DFT results

With r2SCAN meta-GGA, we obtain for the (201) surface of Nb2MoB2 (P4/mbm) a surface energy of 3.12 J/m2. Calculations on a (301)-oriented CCTO surface (No. 204) with r2SCAN meta-GGA (remark: may be polar) yield a surface energy of 1.41 J/m2.